Calculated properties

Compound  Symmetry  Case  Theory  Remark  WF [eV]
AgCuNiSn  R-3m, No. 166  (10-10) surface plane, 5.0 Å thick layer  DFT-LDA  -  4.60
AgAl2Co  I-4m2, No. 119  (1 0 0) surface plane, 5.5 Å thick layer  HSE06 hybrid DFT  -  4.48
CuInMgTi  -  (110)-cut slab, ~11 Å thick, outermost In replaced by Ga  r2SCAN meta-GGA  doubtful  3.92
CuAu5Sn4  I4  (110) surface, 11.8 Å film  BLYP  -  3.81
HfNb2S8Ta  C2/m, No. 12  ultrathin sheet, layer number N = 1  rev-vdW-DF2  -  5.64
SbSc2Se  P-6m2, No. 187  (11-20) surface plane, 7.9 Å thick layer  GGA-PBEsol  -  3.96
NbCo3  -  (0001) film, about 14 Å thick, with Cu for the outermost Co  HSE06 hybrid DFT  doubtful  4.82
PdRh  -  (0001)-cut slab, thickness ≈ 9 Å, indexed as {0001} in the underlying hexagonal cell, Li substituted for the outermost Pd  GGA-PBEsol  -  3.59